Calculated properties

compound & space group & system & method & remark & result \\
\hline
C5Ge3Nb2Si6 & No. 156 & - & DFT-LDA & - & average DOS within approximately ±0.4 eV of the Fermi level 0.299 states/eV per atom \\
Ag2Cu3Ni3Pd4 & No. 156 & - & DFT (PBEsol) & doubtful & average DOS within approximately ±0.4 eV of the Fermi level 0.886 states/eV per atom; spin polarization ratio near the Fermi energy -53.91 % \\
CrN2Nb & No. 227 & - & DFT (PBEsol) & - & average DOS within approximately ±0.4 eV of the Fermi level 0.515 states/eV per atom; spin polarization ratio near the Fermi energy 14.78 %; isotropic shear modulus μ (Hill approximation) 119.4 GPa; isotropic Young's modulus in the Voigt–Reuss–Hill (VRH) scheme 316.5 GPa; maximum local spin moment 1.912 μ_B; energy per atom referenced to the P4/mmm atomic arrangement 12.80 meV per atom \\
SnPb5C4Ge2 & P3m1 & at 0.5 GPa & DFT-LDA & - & average DOS within approximately ±0.4 eV of the Fermi level 0.193 states/eV per atom \\
OSb2SiTi & No. 8 & - & DFT (PBEsol) & - & average DOS within approximately ±0.4 eV of the Fermi level 0.413 states/eV per atom \\
BiSbTe4 & No. 12 & - & vdW-DF-C09 & - & average DOS within approximately ±0.4 eV of the Fermi level 0.567 states/eV per atom \\
Co5Ge3Ni3Si & No. 156 & - & DFT (PBEsol) & - & average DOS within approximately ±0.4 eV of the Fermi level 0.837 states/eV per atom; spin polarization ratio near the Fermi energy -9.70 %; maximum local spin moment 0.416 μ_B \\
Fe2Ni9Pt & No. 123 & [100] axis strained uniaxially by -1% & DFT-LDA & - & average DOS within approximately ±0.4 eV of the Fermi level 1.136 states/eV per atom; spin polarization ratio near the Fermi energy -50.55 %; maximum local spin moment 2.771 μ_B \\
Cu5W & No. 182 & at a pressure of 3 GPa & r2SCAN meta-GGA & - & average DOS within approximately ±0.4 eV of the Fermi level 0.598 states/eV per atom \\
As3ClI2Sn6 & No. 12 & at a pressure of 1.5 GPa & DFT (PBE) & - & average DOS within approximately ±0.4 eV of the Fermi level 0.151 states/eV per atom \\
AuAg2CuIn12 & Pmm2 & at 2 GPa & DFT (PBEsol) & - & average DOS within approximately ±0.4 eV of the Fermi level 0.341 states/eV per atom \\
HfO8Ti2W & No. 21 & - & DFT-LDA & - & average DOS within approximately ±0.4 eV of the Fermi level 0.539 states/eV per atom; spin polarization ratio near the Fermi energy 28.70 %; maximum local spin moment 0.255 μ_B \\
ZrMoTi2O8 & C222 & - & PW91 & - & average DOS within approximately ±0.4 eV of the Fermi level 0.358 states/eV per atom; spin polarization ratio near the Fermi energy 76.11 %; maximum local spin moment 1.066 μ_B \\
CGe2Si2Sn & No. 156 & at a pressure of 10 GPa & WC+SOC & - & average DOS within approximately ±0.4 eV of the Fermi level 0.154 states/eV per atom \\
Ba4Bi3 & No. 220 & - & PW91 & doubtful & average DOS within approximately ±0.4 eV of the Fermi level 0.609 states/eV per atom \\
HfNb2VO8 & Cmmm & -0.8% uniaxial strain along [001] & DFT (PBEsol) & doubtful: the average over energy may be far from the value at the Fermi level itself, and can even change the other way & average DOS within approximately ±0.4 eV of the Fermi level 0.402 states/eV per atom \\
ordered Ta0.375Nb0.625N & No. 156 & biaxial ε_∥ = -1.5%, (0001) plane & r2SCAN meta-GGA & - & average DOS within approximately ±0.4 eV of the Fermi level 0.071 states/eV per atom; ΔE vs. the undeformed cell 12.82 meV per atom; ⟨σ_∥⟩ (tension positive) -12.63 GPa \\
MoO9RuW & No. 99 & biaxially strained by +2% in the (110) plane, cell otherwise fixed & DFT (PBE) & doubtful & average DOS within approximately ±0.4 eV of the Fermi level 0.326 states/eV per atom \\
FeMn3Ni12 & No. 123 & biaxially strained by +4.5% in the (001) plane, cell otherwise fixed & DFT-LDA & - & average DOS within approximately ±0.4 eV of the Fermi level 1.083 states/eV per atom; spin polarization ratio near the Fermi energy 0.97 %; maximum local spin moment 3.071 μ_B; ΔE vs. the undeformed cell 58.12 meV per atom; ⟨σ_∥⟩ (tension positive) 17.90 GPa \\
NbSi8V2W & No. 47 & at a pressure of 8 GPa & DFT-LDA & - & average DOS within approximately ±0.4 eV of the Fermi level 0.329 states/eV per atom \\
ordered NbAs0.375P0.625 & No. 8 & biaxial ε_∥ = +3%, (001) plane & DFT (PBE) & doubtful: the average over energy may be far from the value at the Fermi level itself, and can even change the other way & average DOS within approximately ±0.4 eV of the Fermi level 0.319 states/eV per atom \\
AsNbP & No. 8 & at a pressure of 4 GPa & DFT (PBE) & doubtful: the average over energy may be far from the value at the Fermi level itself, and can even change the other way & average DOS within approximately ±0.4 eV of the Fermi level 0.146 states/eV per atom \\
SnSSe & Imm2 & - & DFT (PBE) & - & average DOS within approximately ±0.4 eV of the Fermi level 0.392 states/eV per atom \\
Al3B5As8 & Pm & - & DFT-LDA & - & average DOS within approximately ±0.4 eV of the Fermi level 0.205 states/eV per atom \\
Si6CGe5 & P3m1 & +1.6% biaxial strain in the (0001) plane & DFT (PBEsol) & - & average DOS within approximately ±0.4 eV of the Fermi level 0.089 states/eV per atom \\
As2Ni4Zr & No. 136 & biaxial ε_∥ = -1%, (001) plane & r2SCAN meta-GGA & - & average DOS within approximately ±0.4 eV of the Fermi level 0.673 states/eV per atom \\
Cu4In6K & No. 187 & using the KAu4In6 cell parameters & r2SCAN meta-GGA & - & average DOS within approximately ±0.4 eV of the Fermi level 0.318 states/eV per atom \\
TaNb6C7 & R-3m & - & vdW-DF-C09 & - & average DOS within approximately ±0.4 eV of the Fermi level 0.371 states/eV per atom \\
Ti3Mo2CrN6 & P3m1 & on the lattice of Hf3Mo2CrN6 & r2SCAN meta-GGA & - & average DOS within approximately ±0.4 eV of the Fermi level 0.417 states/eV per atom; spin polarization ratio near the Fermi energy -2.77 %; maximum local spin moment 2.257 μ_B \\
BaPbFeBiO6 & F-43m & no spin & r2SCAN meta-GGA & doubtful & average DOS within approximately ±0.4 eV of the Fermi level 0.862 states/eV per atom \\
Ge2O8SiW & No. 71 & biaxial ε_∥ = -1.2%, (001) plane & DFT-LDA & - & average DOS within approximately ±0.4 eV of the Fermi level 0.217 states/eV per atom; ΔE vs. the undeformed cell 5.291 meV per atom; ⟨σ_∥⟩ (tension positive) -7.701 GPa \\
NbO2 (niobium(IV) oxide) & No. 12 & biaxial ε_∥ = -1.2%, (100) plane & DFT (PBEsol) & - & average DOS within approximately ±0.4 eV of the Fermi level 0.306 states/eV per atom; ΔE vs. the undeformed cell 2.209 meV per atom; ⟨σ_∥⟩ (tension positive) -2.311 GPa \\